compound; symmetry; system; theory; remark; result
K3SbO4; P-43n; -3% biaxial strain in the (001) plane; SCAN; doubtful; hole mass (harmonic mean over directions) 5.095 m_e
MgBeHg2Te4; #156; -; r2SCAN; -; "hole mass (harmonic mean over directions) 0.181 m_e; shear modulus (Hill average) 15.16 GPa; Young's modulus (Hill average) 40.61 GPa; elastic constant C11 59.83 GPa; elastic constant C12 32.86 GPa"
C20H16Br2; #2; +1.5% biaxial strain in the (001) plane; HSE06+D3; doubtful; hole mass (harmonic mean over directions) 5.974 m_e
ordered Cd0.5Zn0.5Te; #115; -; PBEsol+SOC; -; hole mass (harmonic mean over directions) 0.085 m_e
SrPbH2O2ClBr; #156; +1.6% uniaxial strain along [11-20]; r2SCAN; -; "hole mass (harmonic mean over directions) 1.844 m_e; energy relative to the unstrained cell 0.586 meV/atom; uniaxial stress, positive in tension 0.670 GPa"
Sr5N2SeS; #8; -; PBEsol; -; hole mass (harmonic mean over directions) 1.810 m_e
C14H4Br6N4; #2; -; r²SCAN+D3(BJ); doubtful; hole mass (harmonic mean over directions) 2.207 m_e
Na3ScCl6; #146; on the lattice of Na3LuCl6; PBEsol; doubtful; hole mass (harmonic mean over directions) 5.180 m_e
CsGeO6Cl; #149; -1.6% uniaxial strain along [11-20]; PBEsol; doubtful; hole mass (harmonic mean over directions) 4.956 m_e
C9H10N2; P21; -; SCAN+rVV10; -; hole mass (harmonic mean over directions) 3.061 m_e
3R-Lu2CCl2; -; -2% uniaxial strain along [1-100]; rev-vdW-DF2; -; "hole mass (harmonic mean over directions) 0.948 m_e; energy relative to the unstrained cell 3.955 meV/atom; uniaxial stress, positive in tension -3.035 GPa"
InGa3Al4As8; #5; -; r2SCAN; -; hole mass (harmonic mean over directions) 0.193 m_e
SiTe; #36; -; TASK; -; hole mass (harmonic mean over directions) 0.677 m_e
Sr2AlNbO6; #225; +1.5% biaxial strain in the (111) plane; r²SCAN+rVV10; doubtful: the result may have an error that comes from the set-up or the analysis; hole mass (harmonic mean over directions) 1.248 m_e
C8H6N2S6; #14; -; TASK; -; hole mass (harmonic mean over directions) 1.270 m_e
Cs2NaCoC6N6; #225; +3.6% biaxial strain in the (001) plane; HSE06; doubtful; hole mass (harmonic mean over directions) 5.099 m_e
Mg2CdHgSe4; #121; -; PBEsol; -; "hole mass (harmonic mean over directions) 0.266 m_e; shear modulus (Hill average) 14.65 GPa; Young's modulus (Hill average) 40.01 GPa; elastic constant C11 62.24 GPa; elastic constant C12 44.96 GPa"
C8H5ClN4; P-1; at 3 GPa; r²SCAN+D3(BJ)-ATM; -; hole mass (harmonic mean over directions) 1.363 m_e
C17H10N5O8Se4; #2; -; r²SCAN+D3(BJ); doubtful; hole mass (harmonic mean over directions) 2.383 m_e
SnSc2Se2Te2; C2; C2 order; LDA; -; hole mass (harmonic mean over directions) 0.325 m_e
wurtzite-kesterite Ag2ZnSiS4; -; -; r2SCAN; -; hole mass (harmonic mean over directions) 0.906 m_e
RbAuCl4; C2/c; -; r2SCAN; doubtful; hole mass (harmonic mean over directions) 3.121 m_e
GeSi5; #13; +3% biaxial strain in the (001) plane, other dimensions held; PBEsol; doubtful: the gap is so narrow that the bands may be inverted; hole mass (harmonic mean over directions) 0.181 m_e
YScGaN3; Imm2; at 7.5 GPa; r2SCAN; -; hole mass (harmonic mean over directions) 0.502 m_e
Ga2Al2P3Sb; Cm; -; GAM; -; hole mass (harmonic mean over directions) 0.247 m_e
InAlB2P4; I-42m; -; r2SCAN; -; "hole mass (harmonic mean over directions) 0.286 m_e; shear modulus (Hill average) 72.22 GPa; Young's modulus (Hill average) 177.5 GPa; elastic constant C11 164.5 GPa; elastic constant C12 75.84 GPa"
AlPO4; P6422; +1% biaxial strain in the (0001) plane; PBEsol; doubtful; hole mass (harmonic mean over directions) 2.832 m_e
C8H6N2O2Se4; P-1; +0.8% biaxial strain in the (100) plane; mTASK; -; hole mass (harmonic mean over directions) 0.631 m_e
CaC2; #2; -; optB88-vdW; -; hole mass (harmonic mean over directions) 2.207 m_e
Cs2BaCd2Te4; C2/m; -; r2SCAN; doubtful; hole mass (harmonic mean over directions) 0.787 m_e
CaGaF5; #12; -; r2SCAN; doubtful; hole mass (harmonic mean over directions) 6.998 m_e
CaIrO3-type Al2O3; Cmcm; -; MVS; -; hole mass (harmonic mean over directions) 1.032 m_e